First-principles data

| crystal | space group | case | theory | remark | result |
|---|---|---|---|---|---|
| gas-phase silylation reaction TiI₄ + Si₂H₆ → Ti(SiH₃)I₃ + SiH₃I | - | - | transition-state theory with Eckart tunneling on r²SCAN-D4//ωB97X-D3(BJ) | not checked against measurements | log10(k∞/cm³ molecule⁻¹ s⁻¹) at 100 °C -38.0; log10(k∞/cm³ molecule⁻¹ s⁻¹) at 200 °C -33.0; log10(k∞/cm³ molecule⁻¹ s⁻¹) at 300 °C -29.7; log10(k∞/cm³ molecule⁻¹ s⁻¹) at 400 °C -27.3 |
| amorphous InGaZnO₄ generated with a cooling rate of 270 K/ps | - | O atom (bonded to 1 In and 2 Ga at 1.82 to 2.09 Å), no defects, quench #1 | r²SCAN with semicore states | such values missed their lab check; a learned potential made the glass | C_Q(¹⁷O) 4.78 MHz |
| clean ZrN(100) with adsorbed NH₃ | - | molecular adsorbate, areal density 0.73 nm⁻² | r²SCAN+rVV10 | the program warned about an electronic state | length of the shortest adsorbate-to-surface N-Zr bond 2.44 Å; largest change in N-H bond length on adsorption 0.003 Å |
| gaseous HfHCl⁺ | - | doublet, cation of: chlorohydridohafnium | ωB97X-D3(BJ) | - | Hirshfeld charge q(Hf) 1.11 e; Hirshfeld charge q(H) -0.10 e; Hirshfeld charge q(Cl) -0.01 e; Hirshfeld ρs(Hf) 0.98; Hirshfeld ρs(H) 0.01; Hirshfeld ρs(Cl) 0.01 |
| IrZr | #63 | - | PBEsol + Boltzmann transport | the same calculation in r2SCAN missed its lab check | phonon-limited electrical resistivity along a at 373 K 10.2 uOhm cm; b-axis phonon-limited resistivity at 373 K 51.3 uOhm cm; ρc(373 K), phonon-limited 19.1 uOhm cm; average electrical resistivity over crystal directions at 373 K, phonon scattering only 17.7 uOhm cm |
| the aqueous equilibrium C4H8NO4⁺ ⇌ C4H7NO4 + H⁺ | - | ligand, in any protonation state: L-aspartate | PBE0-D3(BJ)/SMD//B3LYP-D4 with no outer waters and a literature proton hydration energy | the same calculation in ωB97M-V/SMD missed its lab check; the method's mean absolute error on like measurements is 3.8 log units | pK_a at 25 °C 0.3 |
| Ru3Al2B2 | Cmmm | r2SCAN structure, axes c < a < b | r²SCAN + spin-orbit coupling + Boltzmann transport with a constant relaxation time | the same calculation in r2SCAN missed its lab check on Hall coefficients for a constant mean free path | ordinary RH (B ∥ a, B → 0, 295 K) 1.16 ×10⁻¹⁰ m³/C; low-field Hall coefficient R0 for H ∥ b at T = 295 K 1.95 ×10⁻¹⁰ m³/C; initial slope dρ_H/dB of the ordinary Hall resistivity at 295 K for B ∥ c (negative if electron-like) 3.89 ×10⁻¹⁰ m³/C; ordinary Hall coefficient R0 in the weak-field limit at 295 K, averaged over directions (negative for electron-like carriers) 2.33 ×10⁻¹⁰ m³/C |
| Ge(100)-(2×1), with one OH and one H on each dimer, and every OH on the same side of the row | - | band of the O-H stretch of OH bonded to Ge (3 modes per cell) at the reacting site before the step O-H* + MoO2Cl2 → O-MoO2Cl* + HCl, 1.3 nm² cell | r²SCAN+rVV10 | - | lowest harmonic frequency in the band 3752 cm^-1; upper end of the band's harmonic frequency range 3762 cm^-1 |
| amorphous mixed oxide of indium, gallium and zinc in the atomic proportions 5:1:6 | - | nearest metal to an H on metal at an O vacancy holding one H (charge -1; with two electrons trapped on metals) | LAK ΔSCF on r²SCAN geometries | not checked against measurements; a learned potential made the glass; without the cell's charged background, about 0.2 eV higher per unit of positive charge; most sites may ionize in a larger cell; some sites aren't minima in HSE06; some sites include a lasting rearrangement of the glass; most sites are probably less stable than at charge +1 | avg. ΔBE(Ga 2p) (4 Ga sites, vs. mean Ga BE of the defect-free film) 0.09 eV; minimum Ga 2p core-level shift (CLS) across 4 Ga sites, referenced to the mean Ga binding energy in the defect-free film -0.18 eV; shift in Ga 2p core-electron binding energy (ΔCEBE) from the Ga average of the film without defects, maximum of 4 gallium sites 0.54 eV |
| non-crystalline TiO₂ with 4.1 surface OH groups per square nanometer | - | reaction [C4H11O3P]* + Ru(tmm)(CO)3 → [C4H11O3P]Ru(tmm)(CO)2* + CO (Ru(tmm)(CO)3 = tricarbonyl(trimethylenemethane)ruthenium) at a full inhibitor layer of butylphosphonic acid (bound by BuPO3H2 + OH* → PC4H10O3* + H2O; 3.4 per nm²), surface cell area 1.46 nm², p = 10 Pa | transition-state theory on optB88-vdW//r²SCAN+rVV10 | not checked against measurements; an unconfirmed saddle; one patch of a glass that a learned potential made; the separated products may be too high; with estimated vibrations | log10(r_net / s⁻¹) per site at 150 °C, competing reactions neglected -10.1; log10(r_net / s⁻¹) per site at 250 °C, competing reactions neglected -8.3; log10(r_net / s⁻¹) per site at 350 °C, competing reactions neglected -7.1 |
| bare NiAl(110) surface | - | surface Ni atom (bonded to 6 Al and 4 Ni, and to C of the adsorbate; level with the adsorbate-free surface's top heavy atom; Ni-Al 2.47 to 2.56 Å, Ni-Ni 2.83 to 2.92 Å, Ni-adsorbate C 1.94 Å) beside reacted W(CO)6 (split into C5O5W (on Al and Ni) and CO (on Ni)), surface coverage 1.08 nm⁻² | r²SCAN ΔSCF on r²SCAN+rVV10 geometries | its lab check passed, but had no case like this; other products may be lower | Ni 2p3/2 core-level binding energy relative to EF (calibrated against one experimental peak) 853.21 eV; binding energy offset of the nickel 2p3/2 photoemission peak from the substrate's own peak 0.34 eV; initial-state contribution to the Ni 2p3/2 core-level shift relative to the substrate peak 0.25 eV; Ni 2p3/2 final-state shift vs. the substrate line 0.09 eV |
| N3≡Ga• dangling bond near the Al₂SiO₅/GaN(0001) interface | - | Al₂SiO₅/GaN interface 1, gallium-polar (0001) orientation of the GaN, 0.8 Å into the GaN | TASK | one site in one model; the same calculation in HSE06 failed its lab check on Si and SiC | (+1/0) charge transition level above the VBM of GaN 2.41 eV |
| pristine Cu(111) | - | reaction Si2Cl6 → Si2Cl5* + Cl* at a full inhibitor layer of butanethiol (bound by BuSH → C4H9S* + ½ H2; 6.1 per nm²), surface cell area 1.48 nm², p = 10 Pa | transition-state theory on r²SCAN+rVV10 | not checked against measurements; a surface atom is drawn up, over an unknown barrier; from a constrained structure, not a true saddle; its electronic state is in doubt; the final products' energy is unknown; with estimated vibrations | log10(r_net / s⁻¹) per site at 250 °C, competing reactions neglected -49.0; log10(r_net / s⁻¹) per site at 400 °C, competing reactions neglected -38.1; log10(r_net / s⁻¹) per site at 550 °C, competing reactions neglected -31.2 |
| near-interface trivalent silicon (two Si back bonds, one O back bond), HfO₂ on Si(001) | - | 0.4 Å into the Si from interface 1, the upper (001) face of Si against HfO2, total charge 0, reaction: Si-H → bare Si + H on a nearby anion | HSE06 + transition-state theory with a kT/h prefactor | one path at one site in one model; this method missed its lab check | log10 kf (kf in s⁻¹, ZPE-corrected) at 125 °C -8.3; log10 kf (kf in s⁻¹, ZPE-corrected) at 400 °C 0.6 |
| indium phosphide (InP) | - | V_{In} center, N↑ − N↓ equivalent to 1 μB at q = 0 and 2 μB at q = -1, higher-lying local minimum at q = 0 | HSE06 | the same atoms are lower as another defect; may be a broken-symmetry spin state; the spin is unsure; other motions may carry the capture; from an extrapolated curve; such barriers missed their lab check, and real ones can be far lower | electron capture barrier from Marcus theory (initial charge state 0) 0.34 eV |
| free-standing Hf₀.₅Zr₀.₅O₂ slab (parent phase: monoclinic P21/c, orientation: (100), cation layers: 6) | - | alternating Hf/Zr layers, coverage of 1 HF per 27 Å² surface cell on each side | one-shot HSE06 on r²SCAN+rVV10 orbitals and geometries | not checked against measurements; sensitive to the arrangement of H; the k-mesh can miss a band edge | depth of the bulk conduction band minimum below the mean vacuum level of the two faces 3.57 eV |